Task: estimate the rev-vdW-DF2 result for a layer of atomic N on the Ir(111) surface (5.2 N atoms/nm²) (remark: this method missed its lab check on pure metals; metastable, as a structure with two adatoms bonded lies lower).
Answer: mean adsorption energy per N atom (N taken from gaseous NH3 minus 3/2 H2, negative if exothermic) 0.73 eV

Task: estimate the r²SCAN+rVV10 on rescaled rev-vdW-DF2 geometries result for a layer of atomic N on the Al-terminated RuAl(100) surface (9.8 N atoms/nm²) (remark: the same calculation in rev-vdW-DF2 missed its lab check on pure metals).
Answer: mean adsorption energy per N atom (N taken from gaseous NH3 minus 3/2 H2, negative if exothermic) 0.16 eV

Task: estimate the r²SCAN+rVV10 on rescaled rev-vdW-DF2 geometries result for a layer of atomic N on the Pt(111) surface (4.2 N atoms/nm²) (remark: the same calculation in rev-vdW-DF2 missed its lab check on pure metals; metastable, as a structure with two adatoms bonded lies lower).
Answer: mean adsorption energy per N atom (N taken from gaseous NH3 minus 3/2 H2, negative if exothermic) 1.34 eV